compound  symmetry  theory  mean Bader charge (Nb) [e]  mean Bader charge (Pt) [e]  mean Bader charge (In) [e]
Nb12Pt3In  Pmmm  DFT-r2SCAN  0.59  -2.08  -0.84